The reaction O-SiH(NMe2)2* + NH3 → O-Si(NH2)(NMe2)2* + H2 (co-reactant's ligand exchange; following O-H* + SiH(NMe2)3 → O-SiH(NMe2)2* + HNMe2; the grafted Si is bonded to one O of the surface) on (101)-oriented alpha-cristobalite SiO₂ with a silanol number of 4.9 OH/nm2 (all single silanols) (1.63 nm² cell) was studied in transition-state theory on HSE06-D3(BJ)//r2SCAN+rVV10 with a ωB97M-V cluster correction (remark: r2SCAN+rVV10 missed its lab check on barriers; a higher saddle may lie on the way), where its log_10 k(300 °C) for barrier crossing by the adsorbed reactant (k in s⁻¹) equals -4.3 and its log_10 k(400 °C) for barrier crossing by the adsorbed reactant (k in s⁻¹) equals -2.1.

Within PBEsol (partly with r2SCAN force constants) + T-matrix and Boltzmann transport, interstitial arsenic (Asᵢ) in wurtzite GaN (charge +3, no free-carrier scattering, 1e20 defects/cm³, averaged over directions) (remark: the same calculation in r2SCAN missed its lab check on dopants that give free carriers; the defect's scattering is probably a little low; rough, as an atom is too loosely held to be harmonic) is found to have a lattice contribution to the thermal conductivity at 200 K of 92.1 W m-1 K-1, a lattice contribution to the thermal conductivity at 400 K of 58.1 W m-1 K-1 and a lattice contribution to the thermal conductivity at 600 K of 44.4 W m-1 K-1.

An H atom (neighbours Zn at 1.62 Å (which has 3 O), Zn at 1.85 Å (4 O); nearest O at 2.73 and 2.84 Å) at an O vacancy holding one H (charge -1; as H on metal; the missing O was bonded to 1 In and 2 Zn; nearest metals Zn at 1.7 Å, Zn at 1.9 Å, In at 2.1 Å, Zn at 3.3 Å and Zn at 3.5 Å) in amorphous In-Zn oxide (In:Zn = 1:1) was studied in LAK on r2SCAN geometries (remark: such values missed their lab check, which had only other elements; a learned potential made the glass; it may ionize in a larger cell; metals trap two of the electrons, and in HSE06 such forms are almost never as stable as charge +1), where its NQCC C_Q for ²H equals 0.064 MHz and its quadrupolar asymmetry equals 0.18.

copper replacing aluminum at a Σ5 (210)[001] symmetrical tilt boundary in CsCl-structured NiAl (2.73 solute atoms per nm²) was studied in PBEsol + Landauer transport (remark: the same calculation in r2SCAN missed its lab check on pure metals' clean boundaries; may not be converged), where its additional specific resistance due to the solute equals 0.108 fΩ m², its Sharvin-corrected specific resistance equals 0.891 fΩ m², its mean probability of electron backscattering at the interface equals 47.7 % and its Landauer conductance per unit area equals 0.5351 ×10¹⁵ S/m².

Within r2SCAN+rVV10, the band of the Hf-O stretch of OH bonded to two Hf (the lower in wavenumber of 2 such; one mode per cell) at the reacting site after the step O-H* + HfCl4 → O-HfCl3* + HCl on hydroxylated (1̄11)-oriented monoclinic HfO₂ surface with 2.3 × 10¹⁴ terminal and 2.3 × 10¹⁴ bridging OH per cm² (1.3 nm² cell) (remark: the product may have lower forms) is found to have an average length of the stretching bonds of 2.146 Å and a Cartesian spring constant between the bonded atoms along the internuclear axis of 6.4 eV/Å².

The reaction Ca-O + HF → Ca-F + H-O of one molecule with one Ca-O bond in amorphous-phase CaMgSi₂O₆ (mean over 3 typical bonds) was studied in rev-vdW-DF2 on r2SCAN+rVV10 geometries (remark: the same calculation in r2SCAN+rVV10 missed its lab check on reaction energies; a learned potential made the glass; the search is unsure in glasses with a metal; many such bonds gave no path; at some sites the attacked bond doesn't fully break; at some sites it includes a lasting rearrangement of the glass), where its ΔE_rxn (vs. free molecule + empty glass, negative = favourable) equals -0.03 eV.

an extra Ag atom in phosphosilicate glass with one P to eight Si (charge +1, mean over cells) was studied in RPA on r2SCAN's orbitals (remark: not checked against measurements; the glass is a bond-switching model; from 1 of 3 cells), where its change from r2SCAN in the barrier to migrate 10 Å from the lowest site equals -0.04 eV.

Within RPBE on rescaled r2SCAN geometries, a freestanding 1.32-nm-thick (110)-oriented thin film of tetragonal Os₂Al₃ (I4/mmm) (6 atomic layers, 300 K, current along [1-10]) (remark: not checked against measurements) is found to have a ballistic conductance per unit width for a Fermi level shift of -0.2 eV of 11.5 G₀/nm, a ballistic conductance per unit width for a Fermi level shift of -0.1 eV of 11.0 G₀/nm, a ballistic conductance per unit width for a Fermi level shift of +0.1 eV of 7.54 G₀/nm and a ballistic conductance per unit width for a Fermi level shift of +0.2 eV of 6.11 G₀/nm.

Within HSE06, a Ga vacancy near the GaN(0001)/HfO₂ interface (6.1 Å into the GaN from interface 1, the Ga face, (0001), of GaN against HfO2, at a site bonded to 4 N) (remark: one site in one model; this method missed its lab check) is found to have a Fermi contact coupling of 14N at the atom carrying the most spin, charge state 0 of 12.1 MHz.

an additional tin atom in the amorphous W₃₆Si₁₄N₅₀ matrix (relaxed from the largest voids, mean over sites) was studied in PBEsol on r2SCAN geometries (remark: not checked against measurements; a learned potential made the glass; an estimate, as the glass settled further at some sites), where its solution energy with respect to elemental bulk Sn equals 0.80 eV.

Within PBEsol on rescaled r2SCAN geometries, interstitial carbon (Cᵢ) in hexagonal TaN (P6̄2m) (most stable site, C taken from CH4 with release of H2) (remark: not checked against measurements; the lowest interstitial has a host atom off its site, which may take a high barrier to reach; in the undisturbed crystal it would dissolve less, bind to vacancies much more strongly and perhaps move faster) is found to have a heat of solution without zero-point correction of 3.35 eV and a ZPE-corrected solution energy (ZPE from r2SCAN) of 2.83 eV.

Within r2SCAN, a carbon-on-silicon antisite adjacent to phosphorus incorporated on the silicon sublattice (CSi–PSi) in 3C-SiC (F4̄3m) (3C polytype, charge +1, Cs symmetry, local vibrational mode: the 5th highest of 6, mostly of atoms other than the defect's C and P, in a phonon gap) is found to have a fraction of the mode's kinetic energy on one C atom 1.67 Å from the defect C (larger fraction of 2 such atoms) of 0.31, a fraction of the mode's kinetic energy on a C atom 1.67 Å from the defect C (smaller fraction of 2 such atoms) of 0.15, a squared amplitude of the normalised mass-weighted eigenvector on a C atom 1.81 Å from the defect P, larger of 2 such values of 0.08, a KE(defect C)/KE(mode) of 0.07, a fraction of the mode's kinetic energy on a C atom 1.81 Å from the defect's P atom (smaller fraction of 2 such atoms) of 0.07 and a fractional contribution to the mode kinetic energy from one C neighbor 1.72 Å from the defect's C of 0.07.